1. N$_{2}$H$_{4}$* + F* → NH$_{2}$NH* + HF* step on the (110) surface of Mo: harmonic transition-state theory on RPBE//rev-vdW-DF2 (remark: a lower minimum lies just before the saddle) log10 of the forward rate constant in site⁻¹ s⁻¹ at 200 °C and unit coverages 5.0, log10 of the forward rate constant in site⁻¹ s⁻¹ at 300 °C and unit coverages 6.3, log10 of the forward rate constant in site⁻¹ s⁻¹ at 400 °C and unit coverages 7.2
2. breakdown of CH$_{2}$C(O)CHC(C)O already adsorbed on ruthenium (10$\bar{1}$1) into CH$_{2}$C(CH)O* and CCO*: harmonic transition-state theory on r²SCAN+rVV10//rev-vdW-DF2 (remark: the same calculation in rev-vdW-DF2 missed its lab check on barriers) log10(k$_{f}$/s⁻¹) at 200 °C 1.1, log10(k$_{f}$/s⁻¹) at 300 °C 3.4, log10(k$_{f}$/s⁻¹) at 400 °C 5.1, log10 of the reverse rate coefficient in s⁻¹ per surface site at 300 °C, for unit coverages of the reacting species 2.8
3. breakdown of CHCO already adsorbed on rhodium (211) into CH* and CO*: harmonic transition-state theory on r²SCAN+rVV10//rev-vdW-DF2 (remark: the same calculation in rev-vdW-DF2 missed its lab check on barriers; the slab's lower magnetic state isn't used) log10(k$_{f}$/s⁻¹) at 200 °C 5.5, log10(k$_{f}$/s⁻¹) at 300 °C 6.9, log10(k$_{f}$/s⁻¹) at 400 °C 8.0, log10 of the reverse rate coefficient in s⁻¹ per surface site at 300 °C, for unit coverages of the reacting species -1.7
4. the reaction BCl2* → BCl* + Cl* on Ir(111): harmonic transition-state theory on RPBE//rev-vdW-DF2 log10(k$_{f}$/s⁻¹) at 200 °C 12.2, log10(k$_{f}$/s⁻¹) at 300 °C 12.3, log10(k$_{f}$/s⁻¹) at 400 °C 12.4, log10 of the reverse rate coefficient in s⁻¹ per surface site at 300 °C, for unit coverages of the reacting species 6.3